Computed values

Crystal & Symmetry & Case & Functional & Remark & Ionization potential [eV] \\
\hline
In6TeS2Se3 & - & sheet & BLYP+D3(BJ) & doubtful & 5.44 \\
In$_2$Ga$_2$N$_3$As & R3m & (11-20) surface, slab thickness = 5.3 Å & DFT (PBEsol) & - & 5.01 \\
K$_5$HBr$_4$ & I4/mmm & (110) surface, slab thickness = 13.0 Å & DFT (PBEsol) & - & 4.43 \\
Pb$_2$SO$_4$F$_2$ & C2/c & (001) surface, slab thickness = 8.2 Å & r2SCAN meta-GGA & - & 6.29 \\
Ca$_2$Zr$_3$O$_8$ & C2/m & (100) surface, slab thickness = 5.2 Å & HSE06 hybrid DFT & - & 5.20 \\
RbAgC2 & P4/mmm & (110) surface, 12.6 Å film & HISS & - & 6.00 \\
Ba$_2$InO$_3$Cl & P4/nmm & (100) surface, slab thickness = 10.5 Å & HISS & - & 5.58 \\
Li3SbNi2O6 & C2/m & (010) surface, 8.9 Å film & HSE06 hybrid DFT & - & 6.25 \\